Computed values

At the optB88-vdW level, trigonal ordered TaSnS3.5Se0.5 in P3m1, #156 (+4.5% shear deformation between [11-20] and [1-100]) shows a DOS within ~0.4 eV of EF of 0.317 states/eV per atom.
According to MACE-MPA-0 (machine-learned potential), tetragonal CdAg4La5 in P4/mmm, #123 (-1% isotropic strain within the (001) plane) has a strain energy of 0.758 meV/atom and a mean in-plane normal stress in the tension-positive convention of -0.415 GPa.
At the DFT (r2SCAN) level, monoclinic SrBaNH in Cm, #8 (-1% isotropic strain within the (010) plane) shows a strain energy of 1.213 meV/atom and a mean in-plane normal stress in the tension-positive convention of -0.760 GPa.
According to BEEF-vdW, tetragonal Ga2Hf6C in P4/mmm, #123 (at the lattice parameters of Ti6Ga2C) has a DOS within ~0.2 eV of EF of 0.616 states/eV per atom.
At the GLLB-SC level, tetragonal CaC2 in I4/mmm, #139 (-1.2% isotropic strain within the (110) plane) shows a harmonic average of the effective mass of holes over crystal directions of 1.905 m_e.
At the hybrid DFT (HSE06) level, tetragonal WO2 in I4_1/amd, #141 shows a computed bandgap energy of 0.00 eV.
According to DFT (PBEsol), Ta2MoO8 in Cmm2 has a harmonic average of the effective mass of holes over crystal directions of 2.396 m_e.
At the MACE-MPA-0 (machine-learned potential) level, Ti2HfIr2CoAl2 in P-4m2 (remark: without LO-TO splitting) shows an ω_max(Γ) of 353 1/cm.
According to MACE-MPA-0 (machine-learned potential), Ni2CoAgIn2 in Amm2 has a formation energy from the elements of 0.15 eV/atom.
According to MVS, monoclinic Fe2Ba2NaN3 in C2/c, #15 has a computed bandgap energy of 0.88 eV.
According to hybrid DFT (HSE06), NaAlS2 in P-3m1 has an effective mass of electrons of 0.45 m_e.
According to DFT (PBEsol), rhombohedral CuV3Zr2 in R-3m, #166 has a DOS within ~0.2 eV of EF of 1.249 states/eV per atom.
According to WC, tetragonal ordered Hf0.5Zr0.5O2 in P4/nmm, #129 (remark: doubtful: it includes the strain energy of another functional's geometry) has a formation energy from the elements of -3.62 eV/atom.
According to rVV10, rhombohedral B3N2As in R32, #155 (-1.5% isotropic strain within the (0001) plane) has a strain energy of 6.956 meV/atom and a mean in-plane normal stress in the tension-positive convention of -5.710 GPa.
At the hybrid DFT (HSE06) level, trigonal Zn3Cd3S2Se4 in P3m1, #156 shows an effective mass of electrons of 0.14 m_e.
According to BEEF-vdW, rhombohedral Cu3CdBe3S7 in R3m, #160 has a DOS within ~0.4 eV of EF of 0.461 states/eV per atom.
At the HSEsol+SOC level, orthorhombic NiTiSi4 in F222, #22 shows a cell volume per atom of 12.8 Å³ per atom.
At the SG4 level, hexagonal In2Ba in P6/mmm, #191 shows a formation energy from the elements of -0.43 eV/atom.
At the PBEsol+DMFT level, tetragonal GaInZnCu4Mn in P4/mmm, #123 shows a computed bandgap energy of 0.00 eV.
According to DFT (PBEsol), monoclinic Ag6Ge2O7 in P2_1, #4 (under uniaxial strain of +1% in the [001] direction) has a computed bandgap energy of 0.00 eV.
According to GFN1-xTB (tight binding), tetragonal In3P2As in P-4m2, #115 (P-4m2 ordering, 44% unlike pairs) has a VRH shear modulus G of 19.48 GPa, a polycrystalline Young's modulus (Hill) of 52.93 GPa, an elastic stiffness coefficient c11 of 93.14 GPa, an elastic stiffness coefficient c12 of 41.08 GPa, an elastic stiffness coefficient c13 of 53.14 GPa and an elastic stiffness coefficient c33 of 81.61 GPa.
According to DFT (r2SCAN), hexagonal NiRuCo4 in P-6m2, #187 has an elastic stiffness coefficient c13 of 134.2 GPa, an elastic stiffness coefficient c33 of 392.4 GPa, an elastic stiffness coefficient c44 of 97.99 GPa, a largest atomic spin magnetic moment of 1.940 Bohr magnetons, a VRH Poisson's ratio of 0.317 and a vL (polycrystal) of 6.094 km/s.
At the PET-OMat-S (machine-learned potential) level, orthorhombic NiPtFe2Si4 in Amm2, #38 shows a lowest q = 0 optical phonon frequency ν_opt (minus sign if imaginary) of 69.68 1/cm.
At the hybrid DFT (HSE06) level, trigonal MoRb2F6 in P-3m1, #164 (at the lattice parameters of Cs2MoF6) (remark: doubtful: the cells may be in different spin or electronic states, so their differences needn't come from the stated change) shows a largest atomic spin magnetic moment of 1.741 Bohr magnetons.